compound, space group, functional, result
intermetallic HfMnFe, Imma, DFT-r2SCAN, real permittivity ε′ at 633 nm 6.1; imaginary part of the relative permittivity at 633 nm 30
intermetallic Sc₄RuCu₃, P4/mmm, DFT-r2SCAN, imaginary part of the dielectric constant due to interband transitions at 3 eV 8.3; imaginary part of the dielectric constant due to interband transitions at 5 eV 8.6
BaO, P63/m, r2SCAN+rVV10, magnitude of CQ(O) 1.16 MHz; O NQR frequency ν_NQR (highest line) 0.342 MHz
PbV₄Se₈ (lead vanadium selenide), C2/m, DFT-r2SCAN, density of states at the Fermi level 0.37 per eV per atom
RbPbCoCl₅ (rubidium lead cobalt chloride), C2/c, r2SCAN+U+rVV10, electron effective mass for density of states calculations 10 mₑ; conduction-band effective DOS at 300 K 7.9e+20 cm⁻³; separation between the lowest conduction band and the next one of the same spin 0.01 eV; effective hole mass 2.2 mₑ; valence-band density-of-states effective mass 3.6 mₑ; Nv at 300 K 1.7e+20 cm⁻³
Mn₂VO₇P, Cm, r2SCAN+U, conduction-band effective mass 4.70 mₑ
BaCaLa2Ni, P4/mmm, DFT-r2SCAN, imaginary part of the dielectric constant due to interband transitions at 0.5 eV 60; imaginary part of the dielectric constant due to interband transitions at 0.75 eV 44; imaginary part of the dielectric constant due to interband transitions at 1 eV 31; imaginary part of the dielectric constant due to interband transitions at 1.25 eV 22; imaginary part of the dielectric constant due to interband transitions at 1.5 eV 20; imaginary part of the dielectric constant due to interband transitions at 2 eV 16
Zr₅AlSb₃ (zirconium aluminum antimonide), P6₃/mcm, DFT-r2SCAN, real permittivity ε′ at 633 nm -0.60; imaginary part of the relative permittivity at 633 nm 20